Simulation summary

Crystal & System & Functional & Bader effective charge of carbon in the ground state [e] & q$_{Bader}$(C) with the core hole (hole charge included) [e] & ΔN$_{Bader}$ of the adsorbate (core-hole state minus ground state, overestimates charge transfer) \\
\hline
Mo(110)-(2×1) with 0.5 ML of O in threefold hollow sites & C atom (bonded to 2 H, C and I) of intact adsorbed EtI, coverage = 0.89/nm2 & r2SCAN on r2SCAN+rVV10 geometries & -0.20 & -1.10 & 0.86 \\
OH-terminated α-cristobalite SiO$_2$(101) bearing 4.9 single Si–OH groups per square nanometer & C atom (bonded to 2 H, C and Al; C-C 1.54 Å, C-Al 1.98 Å) of intact adsorbed Al(iBu)3, coverage = 0.61/nm2 & r2SCAN on r2SCAN+rVV10 geometries & -0.65 & -1.31 & 0.06 \\